First-principles data

r2SCAN predicts that a (10-10)-oriented surface of molybdenum monocarbide (MoC) in P-6m2 (WC-type structure, 17.7 Å slab, relaxed in the 1×1 cell, cut between atomic planes 1.68 Å apart, with C outermost on one side and Mo on the other, on the side cut with C outermost, for the outermost C atom) has a z − z_bulk (z along the outward surface normal) of -0.24 Å, an in-plane displacement from the bulk position of 0.00 Å, a partial charge from Bader analysis of -1.08 e and a minimum C-Mo distance of 2.11 Å.
HSE06 ΔSCF on r2SCAN+rVV10 geometries predicts that a Br atom (bonded to Hf; Br-Hf 2.50 Å; one of 2 alike) of intact adsorbed HfBr4 on TMS-silylated amorphous SiO2 with 2.1 O-SiMe3 and 2.1 OH per nm² (coverage 0.69 per nm²) (remark: not checked against measurements; one small patch, and a learned potential made the glass; the surface is metastable, as it has a lower form) has a Br 3d5/2 binding energy shift relative to Br bonded to Hf in gas-phase HfBr4 of -2.44 eV.